{"formula": "SrCuMnSe₃", "sg": "P2₁/m", "case": "(0 1 0) surface, 3.9 Å thick layer", "xc": "HSE06", "magnetization M [μB per atom]": 0.67}
{"formula": "In6AlP7", "sg": "Cm", "case": "neutral In vacancy (site 3 of 3), 28-atom cell, from the pure elements", "xc": "PBEsol", "defect formation energy [eV]": 4.17}
{"formula": "LaBrI₂", "sg": "P2₁/m", "case": "(0 1 0) surface, 11.4 Å thick layer", "xc": "PBEsol", "ionization potential [eV]": 5.87}
{"formula": "Ba₃La₃AsP₂Se₃", "sg": "Cm", "xc": "HSE06", "polycrystalline shear modulus in the Voigt-Reuss-Hill approximation [GPa]": 32.04, "Young's modulus (Voigt–Reuss–Hill average) [GPa]": 79.89, "energy relative to the composition-weighted average of BaLaPSe and BaLaAsSe in their R3m forms [meV atom⁻¹]": 0.700, "ν_VRH": 0.247, "isotropic aggregate VP [km/s]": 4.293, "polycrystalline shear wave velocity [km/s]": 2.490}
{"formula": "InSbGeTe4", "sg": "R3m", "case": "sheet, 1 layer", "xc": "r²SCAN+rVV10", "remark": "doubtful", "conduction band minimum below the vacuum level [eV]": 4.97}
{"formula": "lead polonide (PbPo)", "sg": "Fm3̄m", "case": "(1 1 0) surface, 11.6 Å thick layer", "xc": "HSE06", "conduction band minimum below the vacuum level [eV]": 4.31}
{"formula": "MoIrAl", "case": "(001) thin film, approximately 11 Å in thickness, {10-10}-oriented in the parent hexagonal frame, germanium in place of the outermost aluminum", "xc": "PBEsol", "WF [eV]": 5.10}
{"formula": "LaPtGe₂", "sg": "Cmcm", "xc": "r²SCAN+SOC", "electronic density of states near the Fermi level (within about 0.4 eV) [states/eV per atom]": 0.353}
{"formula": "PtSSe", "case": "As substituting for Se (site 2 of 3) in a sheet, 1 in 9", "xc": "HSE06", "computed maximum bandgap in the neighbourhood of the Fermi energy [eV]": 1.419, "computed E_LUMO − E_HOMO [eV]": 0.000}
{"formula": "La₂Ir₂Cu", "sg": "C2/m", "case": "neutral Cu_Ir defect, relative to the pure elements, supercell of 30 atoms", "xc": "HSE06", "remark": "doubtful: it includes the strain energy of another functional's geometry", "defect formation energy [eV]": 0.99}
{"formula": "ScRhCoIn", "sg": "F4̄3m", "case": "(1 1 0) surface, 6.6 Å thick layer", "xc": "r2SCAN", "WF [eV]": 4.15}
{"formula": "Nb₂WS₄Se₂", "sg": "Cm", "case": "2D sheet, 2-layer slab", "xc": "r²SCAN+D3(BJ)", "cleavage energy [J/m^2]": 0.50}